{"formula": "ordered Cd0.5Mg0.5Cl2", "case": "nanosheet, +3.2% biaxial strain in its plane", "xc": "HSE06", "EA [eV]": 3.5}
{"formula": "BiNbS2Se2", "case": "nanosheet, +1.5% biaxial strain in its plane", "xc": "PBE", "valence band maximum below the vacuum level [eV]": 5.8}